First-principles data

Q: What does r²SCAN molecular dynamics give for one impact of a neutral 25 eV F atom on bare monoclinic HfO2(-111) (incident along the normal, aimed at a point 0.1 Å from the highest Hf atom, on a line that passes 1.69 Å from O at the top and 0.10 Å from Hf 0.9 Å below the top, slab at 0 K, at the moment of the greatest force on the projectile) (remark: the pseudopotentials make the closest collision's repulsion too high; the total energy wasn't well conserved; one trajectory, not a mean)?
A: The E<sub>kin</sub> of the projectile is 0.09 eV.

Task: estimate the HSE06 (relaxed in HSE06) result for the Cl_O defect in amorphous InGaZnO<sub>4</sub> with a low mass density of 4.75 g cm⁻³ (at an O site originally bonded to Ga at 1.80 Å, Zn at 1.91 Å, Zn at 2.10 Å) (remark: a learned potential made the glass; not checked against measurements; one site in one model).
Answer: Fermi level, counted upwards from the conduction band minimum, at which the ion takes two electrons and parts into a neutral O vacancy and a distant ion (charge +1) 0.11 eV

Task: estimate the DFT-HSE06 result for a V_O–2H complex near the a-Al<sub>2</sub>O<sub>3</sub>/β-Ga<sub>2</sub>O<sub>3</sub>(-201) interface (3.3 Å into the β-Ga2O3 from interface 1) (remark: one site in one model; shallow levels aren't counted; the passivant doesn't stay bonded at the defect; includes a wider rearrangement of the stack; its depth differs with its charge).
Answer: preferred charge state for Fermi level at VBM (β-Ga<sub>2</sub>O<sub>3</sub>) 4 e and stable charge with the Fermi level at the CBM of β-Ga<sub>2</sub>O<sub>3</sub> 0.00 e

Task: estimate the r²SCAN+rVV10 result for the reaction AlMe3 → AlMe2* + Me* (dissociative adsorption) on tungsten (110) surface with half a monolayer of oxygen adsorbed in three-fold hollows in a (2×1) pattern (1.13 nm² cell) (remark: this method missed its lab check on barriers; no saddle was found; the barrier from the intact adsorbed state is unknown).
Answer: activation barrier from the start of the path 0.00 eV

Task: estimate the HSE06 on r²SCAN geometries result for an O atom (bonded to 3 In; 3.37 Å from the defect) at interstitial H (charge -1; as a hydroxyl; nearest metals In at 2.8 Å, In at 2.9 Å, Ga at 2.9 Å, In at 3.0 Å and In at 3.1 Å) in amorphous In-Ga mixed oxide with a molar In-to-Ga ratio of 2:1 (remark: such values missed their lab check; a learned potential made the glass; metals trap two of the electrons, and in HSE06 such forms are almost never as stable as charge +1; includes a lasting rearrangement of the glass).
Answer: ¹⁷O quadrupolar coupling constant C_Q 6.13 MHz

Task: estimate the RPBE ΔSCF on r²SCAN+rVV10 geometries result for a Si atom (bonded to 3 O and C) of intact adsorbed (3-aminopropyl)triethoxysilane on O-precovered Ru(0001) (0.25 ML, hcp sites, 2×2) (coverage 0.57 per nm²) (remark: its lab check passed, but had no case like this).
Answer: Si 2p3/2 core-level binding energy relative to E<sub>F</sub> (calibrated against one experimental peak) 102.32 eV

Task: estimate the ωB97M-V//r²SCAN+rVV10 result for the reaction LaCl3(py)2* + 3 H* (on O) → La vacancy holding 3 H + LaCl3(py)2(g) (py = pyridine) at a top La atom (originally bonded to 6 O) on bare hexagonal La2O3(0001) (1.20 nm² cell) (remark: not checked against measurements; a state may be metastable).
Answer: desorption energy of the volatile etch product 3.72 eV

Q: What does HISS give for hydrogen interstitial close to the amorphous La<sub>2</sub>O<sub>3</sub>/amorphous HfO<sub>2</sub> interface (5.3 Å into the amorphous La2O3 from interface 2, bonded to 1 La + 1 O at charge +1, bonded to 3 La at charge -1, Fermi level at the VBM of amorphous La2O3, against H2 molecules) (remark: one site in one model; includes a wider rearrangement of the stack; the H stays a proton, with its electrons on the stack's own atoms; not checked against measurements)?
A: The formation energy (q = 0) is 0.75 eV.

Task: estimate the HSE06 ΔSCF on r²SCAN geometries result for the Zr<sub>Al</sub>–Ca<sub>Al</sub> center in wurtzite AlN (charge 0, atom: Zr with 5 N at 2.00 to 2.82 Å, part of the defect) (remark: such values missed their lab check, which had only other elements).
Answer: Zr 3d XPS chemical shift vs. Zr on the Al site (q = +1) -0.75 eV

Q: What does optB88-vdW//rev-vdW-DF2 give for the reaction Al(CH3)3* → Al(CH3)2* + CH3* on Al-terminated RuAl(100) precovered with 2.5 (EtCp) per nm² (1.61 nm² cell) (remark: the same calculation in rev-vdW-DF2 missed its lab check on clean surfaces' barriers; the barrier may be far too high, as the path may not begin at the reactant's lowest pose; the saddle has no imaginary mode on a rigid slab; the layer rearranges into a higher form than its reference, and a lower one may exist; the search may have missed a lower arrangement of the layer; any barrier to entering the layer is left out)?
A: The energy of the activated complex relative to the reactant in the gas phase is 0.08 eV.

Task: estimate the rev-vdW-DF2 result for an ordered monolayer of the amine C4H11N (R-NH2 → RNH2*, R = butyl) on bare (111)-oriented nickel surface (4.81 molecules per nm², 1 per cell) (remark: this kind of calculation missed its lab check; such changes were mostly too negative).
Answer: ΔΦ -3.15 eV

Q: What does HISS give for a Ge dangling bond (backed by two Si and one Ge) near the interface of SiO2 on relaxed Si0.5Ge0.5(001) (1.4 Å into the Si0.5Ge0.5 from interface 1, total charge 0, reaction: Ge• + HF → Ge-F + H) (remark: one path at one site in one model; the released atom ends up bonded, not free; not checked against measurements)?
A: The E<sub>TS</sub> − E<sub>IS</sub> is 1.99 eV, the reverse energy barrier is 1.36 eV and the reaction energy is 0.63 eV.

Q: What does harmonic transition-state theory on optB88-vdW//rev-vdW-DF2 give for the reaction Rh(CH2CHCHCH2)(Cp)* + O* → Rh(cyclo[CCHCHCHCH])(CH2CHCHCH2)* + OH* on Rh(211) precovered with 7.9 O per nm² (1.78 nm² cell) (remark: the same calculation in rev-vdW-DF2 missed its lab check on clean surfaces' barriers; the layer rearranges into a higher form than its reference, and a lower one may exist; the barrier may be too high, as the path starts above the reactants' lowest state; the surface itself rearranges; may be too fast, as any rise to the separated fragments isn't counted)?
A: The lg(k<sub>f</sub>/s⁻¹) at 200 °C, site-normalised, unit coverages is -5.6, the lg(k<sub>f</sub>/s⁻¹) at 300 °C, site-normalised, unit coverages is -2.3 and the lg(k<sub>f</sub>/s⁻¹) at 400 °C, site-normalised, unit coverages is 0.0.

Q: What does rev-vdW-DF2 give for Si<sub>3</sub>H<sub>8</sub>/IrSi(011) (b < a < c setting, Si-terminated) with 7.6 Si/nm² preadsorbed (1.57 nm² cell) (remark: this method missed its lab check on clean surfaces)?
A: The adsorption energy (negative values indicate binding) is -0.60 eV.

Task: estimate the DFT-r2SCAN result for a Zn atom (bonded to 4 O; to 5 O without the defect; 3.23 Å from the defect) at an O vacancy with one H 4.2 Å away (charge +1; as H on metal; the missing O was bonded to 3 In and 1 Zn; the metals nearest to the vacant site are In at 2.0 Å, In at 2.3 Å, In at 2.5 Å, Zn at 2.6 Å and Zn at 2.6 Å) in amorphous In-Zn mixed oxide with a molar In-to-Zn ratio of 1:1 (remark: such values missed their lab check; a learned potential made the glass).
Answer: ⁶⁷Zn quadrupole coupling constant (C_Q) -21.0 MHz and EFG tensor asymmetry 0.79

Q: What does rev-vdW-DF2//r²SCAN+rVV10 give for the reaction SiH2(g) → SiH2* (addition to dangling bonds; the Si atom bridges the two sites) at the two atoms of one dimer (bare C and bare C) on diamond(001)-2×1 with H on all other surface sites (1.01 nm² cell) (remark: not checked against measurements; a structure isn't fully relaxed)?
A: The overall reaction energy, from the separated reactants to the product is -3.81 eV.

Task: estimate the transition-state theory on r²SCAN+rVV10 result for the reaction O-H* + O-Ti(OH)3* → (O)2Ti(OH)2* + H2O (condensation; following O-H* + TiCl4 → O-TiCl3* + HCl and then O-TiCl3* + H2O → O-TiCl2(OH)* + HCl and then O-TiCl2(OH)* + H2O → O-TiCl(OH)2* + HCl and then O-TiCl(OH)2* + H2O → O-Ti(OH)3* + HCl; the grafted Ti is bonded to one O and two OH of the surface) on hydroxylated α-Al2O3(0001), with 15.3 bridging OH per nm² (1.37 nm² cell) (remark: not checked against measurements; the products lie above the transition state).
Answer: log10 of the first-order rate constant for barrier crossing in 1/s at 100 °C 6.3, log10 of the first-order rate constant for barrier crossing in 1/s at 200 °C 7.7, log10 of the first-order rate constant for barrier crossing in 1/s at 300 °C 8.6 and log10 of the first-order rate constant for barrier crossing in 1/s at 400 °C 9.2

Task: estimate the harmonic transition-state theory on r²SCAN+rVV10//rev-vdW-DF2 result for (CH<sub>3</sub>)<sub>3</sub>CNH<sub>2</sub>* → (CH<sub>3</sub>)<sub>3</sub>CNH* + H* on EtCp-precovered Mo(110) (2.3 EtCp/nm²) (1.75 nm² cell) (remark: the same calculation in rev-vdW-DF2 missed its lab check on clean surfaces' barriers; any barrier to entering the layer is left out; may be too fast, as any rise to the separated fragments isn't counted).
Answer: log10 of the unblocked reaction probability per gas-surface encounter at 300 °C (no blocking by the layer) -3.6

Q: What does DFT-HSE06 give for Co on In's site in InAl3As4 (P-43m) (an ordered alloy, with the pure elements as reservoirs) (remark: a hybrid suits this metal reservoir poorly; not checked against measurements)?
A: The formation energy for E<sub>F</sub> in the middle of the band gap is 0.42 eV, the energetically most favorable charge state, Fermi level halfway between VBM and CBM is -1 e and the formation energy (charge -1, Fermi level at VBM) is 1.49 eV.

Q: What does r²SCAN-D4/SMD//B3LYP-D4 with no outer waters give for the aqueous conversion of [Hg(C2H7NO)2]²⁺ (roughly seesaw, singlet, ligand bound by 2 alcohol OH and 2 amine N, protonated at coordinated alcohol O ×2) to [Hg(C2H7NO)2(H2O)]²⁺ (seesaw, singlet, ligand bound by 1 alcohol OH and 2 amine N, protonated at alcohol O and coordinated alcohol O) (balanced by liquid water; ligand, in any protonation state: ethanolamine) (remark: not checked against measurements)?
A: The standard Gibbs energy difference (products − reactants) at 25 °C is 11.1 kJ/mol.

Task: estimate the DD-PBE0 on HSE06 geometries result for the Sn<sub>Zn</sub>–Mg<sub>Zn</sub> center in wurtzite ZnO (P6<sub>3</sub>mc) (charge +1, spin 1/2, about Cs symmetry) (remark: probably depends on the cell's size).
Answer: N↑ − N↓ summed over all Mg atoms 0.01 electrons, N↑ − N↓ summed over all O atoms 0.58 electrons, N↑ − N↓ summed over all Sn atoms 0.18 electrons and N↑ − N↓ summed over all Zn atoms 0.23 electrons

Task: estimate the DFT-HSE06 result for fluorine interstitial close to the amorphous Al<sub>2</sub>O<sub>3</sub>/amorphous InGaZn<sub>4</sub>O<sub>7</sub> interface (0.3 Å into the amorphous Al2O3 from interface 1, bonded to 2 Al at charge +3, bonded to 1 Al + 1 Zn at charge -1) (remark: one site in one model; the defect moves or rebonds away from this site; its depth differs with its charge).
Answer: net spin magnetic moment in charge state +3 0.00 Bohr magnetons, closest-neighbor bond length of the F atom, to Al, charge state +3 1.783 Å and net atomic charge on the F atom from IAO population analysis, charge state +3 -0.51 e

Q: What does HSE06 ΔSCF on r²SCAN+rVV10 geometries give for an S atom (in F3S, which has no bond to the surface; bonded to 3 F) of reacted SF6 (split into F3S (with no bond to the surface) and 3 × F (on Ga)) on bare GaAs(110) (coverage 0.74 per nm²) (remark: not checked against measurements; other products may be lower; less sure, as electrons probably drifted into a level that the hole pulls down; a charge-transfer final state, so the main line may lie higher)?
A: The E<sub>B</sub>(S 2p3/2) − E<sub>B</sub>(S 2p3/2 of S bonded to 6 F in gas-phase SF<sub>6</sub>) is -5.10 eV.

Q: What does TASK on r²SCAN geometries give for F-43m InSb containing 4.5×10²⁰ cm⁻³ of Te_Sb defects (3.12% of Sb sites) (periodic array of neutral dopants, at the undoped r2SCAN+rVV10 lattice, no spin-orbit coupling) (remark: not checked against measurements)?
A: The rms electron–impurity matrix element times supercell volume at momentum transfer 0.83 Å⁻¹, 0.74 eV from the band edge is 59 eV Å³.